## Al,P-codoped polar orthorhombic HfO2 (Pca2₁) with 3.12% Al and 3.12% P on the cation sites, cell relaxed to zero stress, single Hf30AlPO64 SQS, all units switched together through Pbcm, oxygen penetrating the cation planes
r2SCAN+rVV10 results
remark: a more distorted form of the stress-free polar phase is lower
transition-state cell volume normalised by the number of cation sites: 32.27 Å³
calculated band gap Eg (at the transition state): 4.41 eV

## Al(CH3)2(ads) on θ-CuAl2(001) (Al-term., 6.8 I/nm² preadsorbed), A = 1.46 nm²
rev-vdW-DF2 results
longest Al–C bond in the adsorbed species: 1.96 Å
adsorbate C–H bond length: 1.10 Å